| Compound | System | Functional | Remark | Segregation energy from a substitutional site in bulk Rh (negative if bound) (most stable site) [eV] |
|---|---|---|---|---|
| V at the Σ11 (113)[11̄0] symmetric tilt grain boundary of fcc Rh | one solute atom per 0.84 nm² | RPBE | the same calculation in r2SCAN missed its lab check | -0.04 |